Simulation summary

Calculations on Au2TeSe (Cm, No. 8) with r2SCAN+rVV10 yield a shear modulus μ of 11.1 GPa, a modulus of elasticity in tension of 29.8 GPa, a lateral contraction ratio ν of 0.34, a crystal density of 10.1 g cm⁻³, a bulk modulus of 21.6 GPa and a universal anisotropy of 13. With r2SCAN+rVV10, we obtain for Y5Sc3Sb8 (R-3m, No. 166) a shear modulus μ of 40.5 GPa, a modulus of elasticity in tension of 101 GPa, a lateral contraction ratio ν of 0.25, a crystal density of 5.78 g cm⁻³, a bulk modulus of 67.5 GPa and a universal anisotropy of 1.1. With r²SCAN, we obtain for Ca2Pt2AlSn3 (Cm, No. 8) a shear modulus μ of 39.5 GPa, a modulus of elasticity in tension of 100 GPa, a lateral contraction ratio ν of 0.27, a crystal density of 8.07 g cm⁻³, a bulk modulus of 66.0 GPa and a universal anisotropy of 1.0. With r²SCAN, we obtain for LaSiAs3 (Pna21) a shear modulus μ of 37.2 GPa, a modulus of elasticity in tension of 91.7 GPa, a lateral contraction ratio ν of 0.23, a crystal density of 5.34 g cm⁻³, a bulk modulus of 56.7 GPa and a universal anisotropy of 0.28. With r2SCAN+rVV10, we obtain for Ca2P (Fm-3m, No. 225) a shear modulus μ of 31.1 GPa, a modulus of elasticity in tension of 77.2 GPa, a lateral contraction ratio ν of 0.24, a crystal density of 2.36 g cm⁻³, a bulk modulus of 49.6 GPa and a universal anisotropy of 0.94. Calculations on TiTa(PO4)3 (R3c) with r²SCAN yield a shear modulus μ of 47.4 GPa, a modulus of elasticity in tension of 123 GPa, a lateral contraction ratio ν of 0.30, a crystal density of 3.61 g cm⁻³, a bulk modulus of 78.2 GPa and a universal anisotropy of 2.3. Calculations on Ca3Ni8In4 (P63mc) with r²SCAN yield a shear modulus μ of 37.9 GPa, a modulus of elasticity in tension of 99.9 GPa, a lateral contraction ratio ν of 0.32, a crystal density of 6.78 g cm⁻³, a bulk modulus of 91.2 GPa and a universal anisotropy of 0.18. With r²SCAN, we obtain for Er2Zn17 (R-3m) a shear modulus μ of 63.4 GPa, a modulus of elasticity in tension of 156 GPa, a lateral contraction ratio ν of 0.23, a crystal density of 8.27 g cm⁻³, a bulk modulus of 97.4 GPa and a universal anisotropy of 0.03. With r²SCAN, we obtain for BaPd2In (P63/mmc, No. 194) a shear modulus μ of 20.0 GPa, a modulus of elasticity in tension of 53.3 GPa, a lateral contraction ratio ν of 0.33, a crystal density of 7.41 g cm⁻³, a bulk modulus of 49.4 GPa and a universal anisotropy of 1.0. Calculations on YMgTl (P-62m) with r²SCAN yield a shear modulus μ of 45.1 GPa, a modulus of elasticity in tension of 108 GPa, a lateral contraction ratio ν of 0.20, a crystal density of 6.94 g cm⁻³, a bulk modulus of 59.7 GPa and a universal anisotropy of 0.22. Calculations on V3O4F2 (P-1, No. 2) with r2SCAN+U yield a shear modulus μ of 83.1 GPa, a modulus of elasticity in tension of 216 GPa, a lateral contraction ratio ν of 0.30, a crystal density of 4.45 g cm⁻³, a bulk modulus of 180 GPa and a universal anisotropy of 0.97. With r²SCAN, we obtain for Mg2PtZn (Cmcm, No. 63) a shear modulus μ of 37.7 GPa, a modulus of elasticity in tension of 98.4 GPa, a lateral contraction ratio ν of 0.31, a crystal density of 7.58 g cm⁻³, a bulk modulus of 83.7 GPa and a universal anisotropy of 0.64. Calculations on BaPdAlSi2 (I-4m2, No. 119) with r²SCAN yield a shear modulus μ of 47.4 GPa, a modulus of elasticity in tension of 119 GPa, a lateral contraction ratio ν of 0.26, a crystal density of 5.39 g cm⁻³, a bulk modulus of 81.3 GPa and a universal anisotropy of 0.19. With r²SCAN, we obtain for CaYNi4In2 (Pmm2, No. 25) a shear modulus μ of 43.1 GPa, a modulus of elasticity in tension of 111 GPa, a lateral contraction ratio ν of 0.29, a crystal density of 6.94 g cm⁻³, a bulk modulus of 85.4 GPa and a universal anisotropy of 1.2. With r2SCAN+rVV10, we obtain for Sr3Zn2As4 (C2/m) a shear modulus μ of 34.0 GPa, a modulus of elasticity in tension of 84.1 GPa, a lateral contraction ratio ν of 0.24, a crystal density of 5.21 g cm⁻³, a bulk modulus of 53.3 GPa and a universal anisotropy of 0.26. Calculations on V6O11F (C2) with r2SCAN+U yield a shear modulus μ of 110 GPa, a modulus of elasticity in tension of 284 GPa, a lateral contraction ratio ν of 0.29, a crystal density of 4.62 g cm⁻³, a bulk modulus of 220 GPa and a universal anisotropy of 0.94. With r2SCAN+rVV10, we obtain for GeO2N (P2/m, No. 10) a shear modulus μ of 22.8 GPa, a modulus of elasticity in tension of 57.6 GPa, a lateral contraction ratio ν of 0.26, a crystal density of 3.83 g cm⁻³, a bulk modulus of 22.3 GPa and a universal anisotropy of 17. With r²SCAN, we obtain for MnRh5 (Cmmm, No. 65) a shear modulus μ of 132 GPa, a modulus of elasticity in tension of 332 GPa, a lateral contraction ratio ν of 0.26, a crystal density of 11.5 g cm⁻³, a bulk modulus of 230 GPa and a universal anisotropy of 0.39. Calculations on Cu2VO3(AsO4) (Cm, No. 8) with r²SCAN yield a shear modulus μ of 29.4 GPa, a modulus of elasticity in tension of 75.5 GPa, a lateral contraction ratio ν of 0.28, a crystal density of 4.37 g cm⁻³, a bulk modulus of 26.3 GPa and a universal anisotropy of 7.1. Calculations on YFe2B2 (I4/mmm, No. 139) with r²SCAN yield a shear modulus μ of 87.0 GPa, a modulus of elasticity in tension of 217 GPa, a lateral contraction ratio ν of 0.24, a crystal density of 6.19 g cm⁻³, a bulk modulus of 133 GPa and a universal anisotropy of 2.4. With r²SCAN, we obtain for BaLaPd2Zn2 (P-3m1, No. 164) a shear modulus μ of 10.9 GPa, a modulus of elasticity in tension of 30.6 GPa, a lateral contraction ratio ν of 0.41, a crystal density of 6.97 g cm⁻³, a bulk modulus of 55.2 GPa and a universal anisotropy of 1.4. With r²SCAN, we obtain for NaB3O3(OH)4 (C2/c) a shear modulus μ of 17.7 GPa, a modulus of elasticity in tension of 45.7 GPa, a lateral contraction ratio ν of 0.29, a crystal density of 2.08 g cm⁻³, a bulk modulus of 32.8 GPa and a universal anisotropy of 1.9. When NaB3O3(OH)4 (C2/c) is measured, the density is 2.03 g/cm³ (ameghinite, single crystal). Calculations on RbY2InSe4 (P-6m2, No. 187) with r2SCAN+rVV10 yield a shear modulus μ of 24.3 GPa, a modulus of elasticity in tension of 61.2 GPa, a lateral contraction ratio ν of 0.26, a crystal density of 4.95 g cm⁻³, a bulk modulus of 42.1 GPa and a universal anisotropy of 0.01. Calculations on Ca2PdPt3Ge4 (P-4m2) with r²SCAN yield a shear modulus μ of 26.7 GPa, a modulus of elasticity in tension of 74.5 GPa, a lateral contraction ratio ν of 0.39, a crystal density of 9.40 g cm⁻³, a bulk modulus of 114 GPa and a universal anisotropy of 1.4. Calculations on Nb2Co12P7 (P-6, No. 174) with r²SCAN yield a shear modulus μ of 111 GPa, a modulus of elasticity in tension of 288 GPa, a lateral contraction ratio ν of 0.30, a crystal density of 7.85 g cm⁻³, a bulk modulus of 240 GPa and a universal anisotropy of 0.08. With r²SCAN, we obtain for Ca2BiIrO6 (P21/c, No. 14) a shear modulus μ of 48.2 GPa, a modulus of elasticity in tension of 129 GPa, a lateral contraction ratio ν of 0.34, a crystal density of 7.26 g cm⁻³, a bulk modulus of 134 GPa and a universal anisotropy of 0.83. Calculations on Ti2FeCoIr2Al2 (P-4m2) with r²SCAN yield a shear modulus μ of 127 GPa, a modulus of elasticity in tension of 320 GPa, a lateral contraction ratio ν of 0.26, a crystal density of 10.1 g cm⁻³, a bulk modulus of 220 GPa and a universal anisotropy of 0.12. With r²SCAN, we obtain for YMg4Ag (P-62m) a shear modulus μ of 17.7 GPa, a modulus of elasticity in tension of 47.4 GPa, a lateral contraction ratio ν of 0.34, a crystal density of 3.57 g cm⁻³, a bulk modulus of 48.8 GPa and a universal anisotropy of 3.6. Calculations on SrCa2SnS4 (P2/m, No. 10) with r2SCAN+rVV10 yield a shear modulus μ of 36.3 GPa, a modulus of elasticity in tension of 90.6 GPa, a lateral contraction ratio ν of 0.25, a crystal density of 3.52 g cm⁻³, a bulk modulus of 60.3 GPa and a universal anisotropy of 0.80. Calculations on LaPt4Al6 (P-6m2) with r²SCAN yield a shear modulus μ of 59.5 GPa, a modulus of elasticity in tension of 158 GPa, a lateral contraction ratio ν of 0.33, a crystal density of 9.58 g cm⁻³, a bulk modulus of 150 GPa and a universal anisotropy of 0.03. With r²SCAN, we obtain for Zr2Au (C2/m) a shear modulus μ of 38.7 GPa, a modulus of elasticity in tension of 105 GPa, a lateral contraction ratio ν of 0.36, a crystal density of 9.98 g cm⁻³, a bulk modulus of 120 GPa and a universal anisotropy of 1.1. Calculations on VSbTe4 (C2/m) with r2SCAN+rVV10 yield a shear modulus μ of 13.9 GPa, a modulus of elasticity in tension of 36.2 GPa, a lateral contraction ratio ν of 0.31, a crystal density of 6.31 g cm⁻³, a bulk modulus of 27.0 GPa and a universal anisotropy of 2.9.